Computed values

hybrid DFT (HSE06) predicts that CuAsN2 [I-42d] (same cell size and shape as CuPN2) has a calculated min. direct gap of 2.662 eV.